Computed values

CoNiGe4 (Fmmm), neutral Ge interstitial, 24-atom cell, from the pure elements | r²SCAN | ΔE$_{f}$: 3.5 eV
BaGa$_{4}$O$_{7}$ (C2/c), neutral Ga-site vacancy (site 2 of 2), relative to the pure elements, supercell of 24 atoms | PBEsol | ΔE$_{f}$: 10.0 eV
W$_{5}$Mo$_{3}$ (Pmm2), neutral O in an interstitial position, 32-atom cell, W-rich growth conditions | HSE06 (remark: doubtful: it includes the strain energy of another functional's geometry) | ΔE$_{f}$: 0.4 eV
Ca$_{2}$GaAl (Cmcm), neutral Ga on the Al site, relative to the pure elements, supercell of 32 atoms | r²SCAN | ΔE$_{f}$: -0.2 eV
NaBa3Ru2O9 (P-3m1), neutral Na interstitial, 30-atom cell, from the pure elements | r2SCAN+SOC | ΔE$_{f}$: 0.7 eV
Sc$_{3}$Ag$_{4}$Ge$_{2}$ (P31m), neutral N in an interstitial position, relative to the pure elements, supercell of 27 atoms | PET-MAD-S 1.6 (machine-learned potential) | ΔE$_{f}$: -0.4 eV
Pt$_{7}$Ag$_{5}$ (C2/m), neutral Ag-site vacancy (site 3 of 3), 36-atom cell, Ag-rich growth conditions | r²SCAN | ΔE$_{f}$: 0.9 eV
Ga$_{6}$AlP$_{3}$As$_{4}$ (Imm2), neutral Ga-site vacancy (site 6 of 6), relative to the pure elements, supercell of 28 atoms | r²SCAN | ΔE$_{f}$: 4.3 eV